{"compound": "elementary step SiBr4* + * → SiBr3* + Br* on tetragonal MoSi2(112) with Si termination", "method": "harmonic transition-state theory on r2SCAN+rVV10//rev-vdW-DF2", "remark": "the same calculation in rev-vdW-DF2 missed its lab check on barriers", "log10 of the forward rate constant in s⁻¹ (200 °C)": 7.1, "log10 of the forward rate constant in s⁻¹ (300 °C)": 8.2, "log10 of the forward rate constant in s⁻¹ (400 °C)": 9.0, "log10 of the backward rate constant in s⁻¹ (300 °C, per site at unit coverages)": -7.3, "log10 of the reaction probability per collision from the gas (300 °C)": -3.9}